Calculated properties

Compound  Space group  Case  Method  Remark  Result
amorphous InGaZnO4  -  In atom (bonded to 6 O; 3.43 Å from the defect) at interstitial H (charge +1; as a hydroxyl; nearest metals Ga at 2.3 Å, Zn at 2.6 Å, In at 2.8 Å, In at 2.9 Å and In at 3.0 Å)  LAK on r2SCAN geometries  such values missed their lab check, which had only other elements; a learned potential made the glass; includes a lasting rearrangement of the glass  ¹¹⁵In C_Q 133 MHz
alpha-quartz O₂Si  No. 154  C interstitial, overall spin moment 0 μB when the defect charge is 0, 1 μB when it is -1  r2SCAN meta-GGA  one vibration describes it poorly; such barriers missed their lab check, and real ones can be far lower  classical electron capture barrier at charge 0 from the configuration coordinate diagram 0.02 eV; Marcus electron-capture barrier, q = 0 0.00 eV; classical thermal barrier for hole capture from the 1D configuration-coordinate model, starting charge state -1 2.47 eV; Marcus barrier for hole capture in charge state -1 1.08 eV